DFT results

* Ti on Si's site near the interface of SiO2 on the polar faces of 4H-SiC, 1.3 Å into the 4H-SiC from interface 2, the C face, (000-1), of 4H-SiC against SiO2, at a site bonded to 4 C: TASK (remark: one site in one model; a metastable level in HSE06; includes a wider rearrangement of the stack; its depth differs with its charge) transition level above valence band of 4H-SiC (-1/-2) 1.74 eV
* near-interfacial C_i defect in the Al₂O₃-on-4H-SiC(0001) structure, 4.4 Å deep in a-Al₂O₃ on C-face 4H-SiC (0001̄), interface 2, bonded to 1 Al and 2 O in charge state +2, to 3 Al and 1 O in charge state -2: HISS (remark: one site in one model; a metastable level in HSE06; includes a wider rearrangement of the stack; not converged with the cell's size; the same calculation in HSE06 missed its lab check) transition level above valence band of 4H-SiC (+2/+1) 2.30 eV, transition level above valence band of 4H-SiC (+1/0) 1.35 eV